With LAK ΔSCF on r²SCAN geometries, we obtain for an O atom (bonded to 2 Zr at 1.96 to 2.11 Å with an angle of 120°; 1.4 Å from the defect's centre; 4.3 Å into the amorphous ZrO2 from the electrode's outer plane) at an O vacancy (4.1 Å into the amorphous ZrO2 from the electrode's outer plane) in a stack of TiN(001)/amorphous ZrO2/TiN(001) with an excess of 5.2 O atoms nm⁻² (remark: atoms' shifts narrowly missed their lab check; one small model of the interface; includes a wider rearrangement of the stack; atoms move off their sites; a lower structure may be missing) an O 1s chemical shift relative to the same atom in the absence of the defect of 0.48 eV.
Calculations on a single P-for-Cl substitution in a free-standing monolayer of beta-ZrNCl with HSE06 hybrid DFT (remark: such values missed their lab check) yield a charge-state transition level (2+/+) referenced to the VBM of 0.65 eV, a charge-state transition level (2+/+) under the CBM of 2.24 eV, an absolute (+2/+1) transition level (vacuum level = 0) of -6.78 eV, a charge-state transition level (+/0) referenced to the VBM of 1.58 eV, a charge-state transition level (+/0) under the CBM of 1.31 eV and an absolute (+1/0) transition level (vacuum level = 0) of -5.85 eV.
With r2SCAN meta-GGA, we obtain for Be interstitial at the a+c mixed threading dislocation core in hexagonal gallium nitride in P63mc (Burgers vector b = 1/3⟨11-23⟩, ξ ∥ [0001], glide plane (1-100), most stable core structure found, defect spacing of 10.4 Å along the dislocation line) (remark: this method missed its lab check in Si; may not be converged with the cell's size; the clean core glided as it trapped holes) a binding energy to the dislocation (positive = attractive) at a Fermi level 0.5 eV above the VBM of 3.57 eV and a binding energy to the dislocation (positive = attractive) at a Fermi level 1.99 eV above the VBM of 5.47 eV.
Calculations on the reaction H2O* + O* → 2 OH* on Mo(110) precovered with 8.0 O per nm² (1.12 nm² cell) with rev-vdW-DF2 (remark: this method missed its lab check on clean surfaces' barriers; the layer rearranges into a higher form than its reference, and a lower one may exist) yield a transition-state energy relative to the separately adsorbed reactants of 0.49 eV, a reverse barrier height, E_b,rev, from products at infinite separation on the surface of 0.73 eV and a transition-state energy relative to that on the clean surface, both referenced to the gas phase of 0.63 eV.
With HSE06 hybrid DFT, we obtain for interstitial H near SiO2 on polar Al0.25Ga0.75N faces (3.4 Å into the Al0.25Ga0.75N from interface 1, the metal face, (0001), of Al0.25Ga0.75N against SiO2, bonded to 1 N at charge +1, bonded to 2 Al + 1 Ga at charge -1) (remark: one site in one model; the H stays a proton, with its electrons on the stack's own atoms; its depth differs with its charge; this method missed its lab check) a U_eff (q = 0) of -1.43 eV.
Calculations on Zn at the Ga position adjacent to an interstitial H atom in beta-gallium oxide in C2/m (charge +1, spin 1/2, on the Ga site with 4 O at a mean 1.84 Å, about C1 symmetry, nucleus: O with 2 Ga at 1.91 to 2.04 Å and 1 Zn at 2.01 Å, with the most spin) with r²SCAN on HSE06 geometries yield a quadrupolar coupling constant χ of oxygen-17 of -7.76 MHz and a net spin within the atom's Voronoi cell of 0.635 electrons.
With r²SCAN ΔSCF on r²SCAN+rVV10 geometries, we obtain for a C atom (in CH3Cl2Si; bonded to 3 H and Si) of reacted SiMeCl3 (split into CH3Cl2Si (on Ti) and Cl (on Ti)) on bare TiN(100) (coverage 0.86 per nm²) (remark: not checked against measurements; other products may be lower) an initial-state part of the C 1s shift (relative to C bonded to 3 H and Si in gaseous SiMeCl3, after adding the adsorbate-free surface's work function) of -1.81 eV.
Calculations on an interstitial H atom adjacent to interstitial O in monoclinic hafnium oxide (M_tot = 1 μ_B at q = +2, M_tot = 0 μ_B at q = +1, metastable state at q = +1) with DD-r²SCAN (remark: the pair isn't bound at some charges; one charge is only metastable) yield a generalised configuration coordinate offset ΔQ between the +2 and +1 charge states of 6.27 amu^½ Å and a largest shift in atomic position between the relaxed +2 and +1 charge states of 0.85 Å.